Within PBEsol+DMFT, tetramanganese nitride (space group #221) ((110)-plane biaxial strain: +3%) is found to have a largest lasting moment of a d shell in the paramagnet of 3.327 μB and a largest instantaneous moment of a d shell of 3.562 μB.
Within PBEsol+DMFT, BaCu3O4 (space group #65) (ε = +2.25% along [001], all other strain components zero) is found to have a largest lasting moment of a d shell in the paramagnet of 0.444 μB, a largest instantaneous moment of a d shell of 0.906 μB and a mass enhancement of the quasiparticles of 3.007.
Ti2Mn2Ir2GaAl (space group #115) (cell parameters taken from Ti2Mn2Co2GaAl) was studied in PBEsol+DMFT, where its largest lasting moment of a d shell in the paramagnet equals 0.888 μB, its largest instantaneous moment of a d shell equals 2.007 μB and its mass enhancement of the quasiparticles equals 1.721.
Within PBEsol+DMFT, FeNi3S4 (space group #215) is found to have a largest lasting moment of a d shell in the paramagnet of 0.613 μB, a largest instantaneous moment of a d shell of 1.897 μB and a mass enhancement of the quasiparticles of 1.546.